First-principles data

substitutional defect Ga_W in an unsupported 2H-WS<sub>2</sub> sheet one monolayer thick by rev-vdW-DF2 (remark: not checked against measurements) => formation energy when neutral (from solid Ga and bcc W) 4.75 eV
heavily iodine-doped ZnO (P63mc, 6.25% of the oxygen replaced, 2.6×10²¹ dopant atoms/cm³), periodic array of neutral dopants, at the undoped r2SCAN lattice, no spin-orbit coupling by r2SCAN meta-GGA (remark: the same calculation in HSE06 missed its lab check) => shift of the absorption onset to higher energy on filling the rigid bands of the undoped host with as many electrons 1.998 eV, rigid-band electron optical effective mass of the undoped host at equal carrier density 0.584 m_e, unscreened free-carrier plasma energy from rigid filling of the undoped host's conduction bands to the same electron concentration 2.50 eV
Si0.5Ge0.5(100)-(2×1), with one Cl on each dimer atom, reaction SiH4 → SiH3* + H* (opening one of the surface's Si-Ge bonds), 1.22 nm² cell, gas at 10 Pa by transition-state theory on ωB97M-V//r2SCAN+rVV10 (remark: r2SCAN+rVV10 missed its lab check on sticking probabilities; one random arrangement of the alloy; the product can fall back, so it assumes a further step that takes 1 s; with estimated vibrations) => log10 of the net rate per site in s⁻¹ at 150 °C, ignoring competing reactions -20.7, log10 of the net rate per site in s⁻¹ at 250 °C, ignoring competing reactions -16.4, log10 of the net rate per site in s⁻¹ at 350 °C, ignoring competing reactions -14.4, log10 of the net rate per site in s⁻¹ at 450 °C, ignoring competing reactions -14.0
reaction IrCp(CO)2(g) + 5/2 N2H4(g) → Ir(s) + 5 HCN(g) + 2 CO(g) + 5 H2(g) by rev-vdW-DF2 (remark: this method missed its lab check, putting depositions too far uphill) => electronic contribution to the reaction energy 6.48 eV, free energy of reaction, ΔG<sub>r</sub>, at 200 °C and a partial pressure of 1 bar for each gas -0.77 eV, free energy of reaction, ΔG<sub>r</sub>, at 300 °C and a partial pressure of 1 bar for each gas -1.97 eV, free energy of reaction, ΔG<sub>r</sub>, at 400 °C and a partial pressure of 1 bar for each gas -3.17 eV